Computed values

monoclinic HfO2 [P21/c], Mg on Hf's site next to S on O's site, charge +1, spin 1/2, on the O site with 3 Hf at a mean 2.08 Å, about C1 symmetry, nucleus: Mg with 6 O at 2.00 to 2.47 Å and 1 S at 2.43 Å, part of the defect, 2.43 Å from the atom with the most spin / hybrid DFT (HSE06) (remark: this charge is never the stable one) / Voronoi spin population of the atom: -0.001 electrons